Task: estimate the DFT (r2SCAN) result for a neutral C vacancy (next to 6 Ta) in Ta3Nb3W2C4 (space group P3m1) (48-atom cell).
Answer: DOS near E_F (about ±0.4 eV) 0.395 states/eV per atom